Simulation summary

sodium gallate (I-42d, No. 122) was studied in r²SCAN+rVV10, where its magnetic moment per atom equals 0.0 μ_B/atom. Within r²SCAN+rVV10, KNbWO6 (Cc, No. 9) is found to have a magnetic moment per atom of 0.0 μ_B/atom.